Calculated properties

r²SCAN+rVV10 predicts that C₉H₆FeO₈ (P1̄, no. 2) has an average net Bader charge per Fe atom of 0.94 e, an average net Bader charge per H atom of 0.07 e, an average net Bader charge per C atom of 0.89 e and an average net Bader charge per O atom of -1.18 e.
r²SCAN+U gives Ni₂V₈O₁₅ (C2/c, no. 15) an average net Bader charge per Ni atom of 1.32 e, an average net Bader charge per V atom of 2.02 e and an average net Bader charge per O atom of -1.25 e.
r²SCAN+U+rVV10 predicts that CuPd₂Cl₆ (C2/c, no. 15) has an average net Bader charge per Cu atom of 0.93 e, an average net Bader charge per Pd atom of 0.72 e and an average net Bader charge per Cl atom of -0.39 e.
r²SCAN+rVV10 predicts that C₁₀H₅Cl₂NO₂ (P1̄, no. 2) has an average net Bader charge per C atom of 0.31 e, an average net Bader charge per H atom of 0.21 e, an average net Bader charge per O atom of -1.22 e, an average net Bader charge per N atom of -1.32 e and an average net Bader charge per Cl atom of -0.21 e.
r²SCAN+U predicts that nickel aluminate (Cm, no. 8) has an average net Bader charge per Ni atom of 1.31 e, an average net Bader charge per Al atom of 2.58 e and an average net Bader charge per O atom of -1.61 e.
r²SCAN+rVV10 gives K₄SnBr₆ (R3̄c, no. 167) an average net Bader charge per K atom of 0.85 e, an average net Bader charge per Sn atom of 1.14 e and an average net Bader charge per Br atom of -0.76 e.
r²SCAN+rVV10 predicts that C19H13Br2N3O2 (C2/c) has an average net Bader charge per C atom of 0.25 e, an average net Bader charge per H atom of 0.15 e, an average net Bader charge per O atom of -1.23 e, an average net Bader charge per N atom of -1.33 e and an average net Bader charge per Br atom of -0.11 e.
DFT-r2SCAN predicts that Ba₂ZnIn₄Al₃ (P4̄m2, no. 115) has an average net Bader charge per Ba atom of 1.21 e, an average net Bader charge per Zn atom of -0.21 e, an average net Bader charge per In atom of -0.78 e and an average net Bader charge per Al atom of 0.30 e.
DFT-r2SCAN predicts that BaCu₂Zn (Pmmn, no. 59) has an average net Bader charge per Ba atom of 1.13 e, an average net Bader charge per Cu atom of -0.47 e and an average net Bader charge per Zn atom of -0.19 e.
r²SCAN+rVV10 gives Na₂AgInI₆ (R3, no. 146) an average net Bader charge per Na atom of 0.86 e, an average net Bader charge per Ag atom of 0.36 e, an average net Bader charge per In atom of 1.23 e and an average net Bader charge per I atom of -0.55 e.
r²SCAN+rVV10 predicts that Ba8Rh2O (C2/m) has an average net Bader charge per Ba atom of 0.64 e, an average net Bader charge per Rh atom of -1.83 e and an average net Bader charge per O atom of -1.48 e.
r²SCAN+rVV10 predicts that CaGa₂Br₄ (C2/m, no. 12) has an average net Bader charge per Ca atom of 1.56 e, an average net Bader charge per Ga atom of 0.65 e and an average net Bader charge per Br atom of -0.72 e.
r²SCAN+rVV10 predicts that La₇GeP₅ (Cmcm, no. 63) has an average net Bader charge per La atom of 1.55 e, an average net Bader charge per Ge atom of -1.95 e and an average net Bader charge per P atom of -1.78 e.
DFT-r2SCAN gives Li₃Tb₂YSe₆ (C2/m, no. 12) an average net Bader charge per Li atom of 0.91 e, an average net Bader charge per Tb atom of 1.88 e, an average net Bader charge per Y atom of 1.96 e and an average net Bader charge per Se atom of -1.41 e.
DFT-r2SCAN predicts that Sc₄Ni₂InSi₄ (C2/m, no. 12) has an average net Bader charge per Sc atom of 1.52 e, an average net Bader charge per Ni atom of -0.73 e, an average net Bader charge per In atom of -0.51 e and an average net Bader charge per Si atom of -1.03 e.
r²SCAN+rVV10 predicts that Na3InBi2 (P21/c) has an average net Bader charge per Na atom of 0.81 e, an average net Bader charge per In atom of 0.20 e and an average net Bader charge per Bi atom of -1.31 e.
DFT-r2SCAN gives CaCu₃Rh₄O₁₂ (Im3̄, no. 204) an average net Bader charge per Ca atom of 1.63 e, an average net Bader charge per Cu atom of 1.28 e, an average net Bader charge per Rh atom of 1.56 e and an average net Bader charge per O atom of -0.98 e.
r²SCAN+rVV10 predicts that LuSBr (Pmmn) has an average net Bader charge per Lu atom of 2.01 e, an average net Bader charge per S atom of -1.33 e and an average net Bader charge per Br atom of -0.69 e.
DFT-r2SCAN predicts that Rb2Ni3S4 (Fmmm) has an average net Bader charge per Rb atom of 0.82 e, an average net Bader charge per Ni atom of 0.48 e and an average net Bader charge per S atom of -0.77 e.
DFT-r2SCAN predicts that RbNbO(P2O7) (P21/c) has an average net Bader charge per Rb atom of 0.92 e, an average net Bader charge per Nb atom of 2.91 e, an average net Bader charge per P atom of 3.90 e and an average net Bader charge per O atom of -1.45 e.
DFT-r2SCAN predicts that Ca₂NiPd₃As₄ (P4̄m2, no. 115) has an average net Bader charge per Ca atom of 1.45 e, an average net Bader charge per Ni atom of 0.01 e, an average net Bader charge per Pd atom of -0.48 e and an average net Bader charge per As atom of -0.37 e.
r²SCAN+U predicts that Mn6O5F7 (P1) has an average net Bader charge per Mn atom of 1.87 e, an average net Bader charge per O atom of -1.16 e and an average net Bader charge per F atom of -0.78 e.
DFT-r2SCAN gives SrYNiSe₃ (C2/m, no. 12) an average net Bader charge per Sr atom of 1.53 e, an average net Bader charge per Y atom of 1.92 e, an average net Bader charge per Ni atom of 0.29 e and an average net Bader charge per Se atom of -1.25 e.
DFT-r2SCAN gives CrCo2Ni9 (P4/mmm) an average net Bader charge per Cr atom of 0.82 e, an average net Bader charge per Co atom of 0.24 e and an average net Bader charge per Ni atom of -0.14 e.
DFT-r2SCAN gives YNi₄Ge (Cmmm, no. 65) an average net Bader charge per Y atom of 1.72 e, an average net Bader charge per Ni atom of -0.37 e and an average net Bader charge per Ge atom of -0.24 e.
r²SCAN+rVV10 predicts that KAs₄O₆At (P6/mmm, no. 191) has an average net Bader charge per K atom of 0.91 e, an average net Bader charge per As atom of 1.71 e, an average net Bader charge per O atom of -1.20 e and an average net Bader charge per At atom of -0.52 e.
DFT-r2SCAN gives SrMg₂ReN₄ (Pmn2₁, no. 31) an average net Bader charge per Sr atom of 1.50 e, an average net Bader charge per Mg atom of 1.69 e, an average net Bader charge per Re atom of 2.07 e and an average net Bader charge per N atom of -1.74 e.
r²SCAN+rVV10 gives Ca₅Sb₃Br (P6₃/mcm, no. 193) an average net Bader charge per Ca atom of 1.40 e, an average net Bader charge per Sb atom of -2.03 e and an average net Bader charge per Br atom of -0.91 e.
DFT-r2SCAN predicts that Ca₂Pd₇GaP₃ (I4̄m2, no. 119) has an average net Bader charge per Ca atom of 1.44 e, an average net Bader charge per Pd atom of -0.31 e, an average net Bader charge per Ga atom of 0.63 e and an average net Bader charge per P atom of -0.46 e.
r²SCAN+U gives CuMn₂Ti₃(PO₄)₆ (P1, no. 1) an average net Bader charge per Cu atom of 1.40 e, an average net Bader charge per Mn atom of 1.64 e, an average net Bader charge per Ti atom of 2.49 e, an average net Bader charge per P atom of 3.90 e and an average net Bader charge per O atom of -1.48 e.
DFT-r2SCAN predicts that LiBiAs₂O₇ (C2, no. 5) has an average net Bader charge per Li atom of 0.92 e, an average net Bader charge per Bi atom of 2.10 e, an average net Bader charge per As atom of 2.84 e and an average net Bader charge per O atom of -1.24 e.
r²SCAN+rVV10 predicts that Rb₂AgInCl₆ double perovskite has an average net Bader charge per Rb atom of 0.89 e, an average net Bader charge per Ag atom of 0.67 e, an average net Bader charge per In atom of 1.72 e and an average net Bader charge per Cl atom of -0.70 e.